Calculated properties

rev-vdW-DF2 run on O adatom on the mixed Al/Sc-terminated Al3Sc(111) surface, O coverage 1.1 atoms/nm², lowest-energy site (remark: this method missed its lab check on pure metals) finished: adsorption energy (O taken from gaseous H2O minus H2, negative if exothermic) = -2.27 eV
r2SCAN+rVV10//rev-vdW-DF2 run on the reaction NHNH* → 2 NH* on Rh(111) (remark: not checked against measurements; the slab's lower magnetic state isn't used) finished: reaction energy (each species adsorbed separately) = -1.88 eV
r2SCAN+rVV10//rev-vdW-DF2 run on rhodium silicide (Rh2Si) in Pnma, #62, (100) facet, outer planes as cut: Rh/Rh/Rh/Rh at depths of 0.0/0.7/1.0/1.7 Å, axes: 5.5 × 3.9 × 7.4 Å (remark: not checked against measurements) finished: surface energy (at mid-range chemical potentials) = 3.3 J/m²
ωB97M-V//PBE0-D3(BJ) run on gas-phase reaction SeMe(NiPr2) → SeMe + NiPr2 (remark: not checked against measurements) finished: bond dissociation enthalpy at 298 K = 190.4 kJ/mol, Gibbs energy of reaction at 298 K and 1 bar = 135 kJ/mol, Gibbs energy of reaction at 500 K and 1 bar = 98 kJ/mol, Gibbs energy of reaction at 700 K and 1 bar = 60 kJ/mol
HSE06 on r2SCAN geometries run on amorphous In-Ga-Zn oxide (In:Ga:Zn = 2:2:1), Ga atom (bonded to 5 O; 3.04 Å from the defect) at interstitial H (charge +1; as a hydroxyl; nearest metals Zn at 2.3 Å, Zn at 2.5 Å, In at 2.7 Å, Ga at 2.9 Å and Ga at 3.0 Å) (remark: such values missed their lab check; a learned potential made the glass; includes a lasting rearrangement of the glass) finished: quadrupole coupling C_Q of ⁷¹Ga = -10.7 MHz
r2SCAN meta-GGA run on Σ21 (4-21)[11-2] symmetric tilt grain boundary in rock-salt TiN (remark: not checked against measurements) finished: grain boundary energy = 2.403 J/m², excess volume per area = 0.60 Å
PBE0-D3(BJ) on r2SCAN+rVV10 geometries run on amorphous-phase Al3O3N, reaction Al-O + H2O → Al-OH + H-O of one molecule with one Al-O bond, at one 1.77 Å bond picked for a low product, with the attacked Al bonded to 3 O and 1 N, and the leaving O to 3 Al at angles of 92° and 134° to the bond (remark: a learned potential made the glass; the molecule splits at another bond first) finished: calculated gap of the cell at Γ (in the product) = 5.53 eV
r2SCAN+rVV10 run on Ag(001)/P4mm-KNbO3(001)/Ag(001) junction in short circuit, 16 cation planes thick, ending in NbO2 below and KO above, fcc Ag strained to fit the film, abrupt single-domain model, polarized toward the top interface, planes counted from the interface that the polarization points away from (remark: not checked against measurements) finished: mean cation Bader charge in cation plane 13 = 2.83 e, mean cation Bader charge in cation plane 14 = 0.84 e, mean cation Bader charge in cation plane 15 = 2.80 e, mean cation Bader charge in cation plane 16 = 0.82 e
RPBE on rescaled r2SCAN geometries run on NiAl intermetallic in Pm-3m, #221, isolated 1.07 nm thick (111) slab, 13 atomic layers, Al-terminated on both sides, ordered O adlayer of 7.1 atoms/nm² on the top surface, T = 300 K, transport along [10-1] (remark: not checked against measurements) finished: ballistic conductance per width (Fermi level shifted by -0.2 eV) = 8.41 G₀/nm, ballistic conductance per width (Fermi level shifted by -0.1 eV) = 8.19 G₀/nm, ballistic conductance per width (Fermi level shifted by +0.1 eV) = 7.26 G₀/nm, ballistic conductance per width (Fermi level shifted by +0.2 eV) = 7.55 G₀/nm
ωB97M-V//r2SCAN+rVV10 run on SiMe3(OMe) adsorbed on β-Si3N4(0001) with 6.0 F and 6.0 NH per nm², coverage 0.67 per nm², intact (remark: not checked against measurements) finished: adsorption energy (negative if bound) = -0.55 eV
RPBE on rescaled rev-vdW-DF2 geometries run on one substitutional germanium atom on the molybdenum sublattice 0.1 Å beneath the Mo/Si-terminated (110) facet of tetragonal-phase MoSi2 (remark: the same calculation in rev-vdW-DF2 missed its lab check on pure metals) finished: substitution energy (Ge taken from solid Ge, Mo returned to solid Mo) = 1.64 eV, segregation energy (from the like site 4.6 Å deep, negative if this site is favored) = -3.27 eV
ωB97M(2)//PBE0-D3(BJ) run on gas-phase reaction GeCl2(NH2)2 → GeCl(NH2)2 + Cl finished: bond dissociation enthalpy at 298 K = 405.1 kJ/mol
scalar-relativistic r2SCAN run on O–Os pair (neutral atoms, isolated), pair potential normalized to the Coulomb repulsion of the bare nuclei, lowest electronic state obtained (remark: not checked against measurements) finished: screening function (0.5 Å apart) = 0.0512, screening function (0.6 Å apart) = 0.0332, screening function (0.7 Å apart) = 0.0212
ωB97M-V//ωB97X-D3(BJ) run on loss of a neutral I atom from gaseous SeI⁻ to give Se⁻ (remark: not checked against measurements) finished: dissociation energy at 0 K = 2.32 eV
DD-r2SCAN run on 4H-SiC, iridium substituting for silicon, Si(h) site, total magnetization 0 μ_B (q = +1) and 1 μ_B (q = 0) finished: mass-weighted displacement ΔQ between the charge states (+1/0) = 0.61 amu^½ Å, largest displacement of an atom between the charge states (+1/0) = 0.08 Å
rev-vdW-DF2 run on a-SiO2 (4.1 OH/nm²), band of the rock of CH3 bonded to C (mixed with the C-C stretch of CH3 bonded to C; the higher in wavenumber of 2 such; 2 modes per cell) at the reacting site after the step O-H* + O-Hf(NEtMe)3* → (O)2Hf(NEtMe)2* + HNEtMe (earlier: Hf(NEtMe)4 binds at O-H and loses NEtMe as HNEtMe), cell area 1.5 nm² (remark: such values missed their lab check in r2SCAN+rVV10; one small patch, and a learned potential made the glass; the product may have lower forms) finished: harmonic wavenumber (intensity-weighted mean) = 1044 cm-1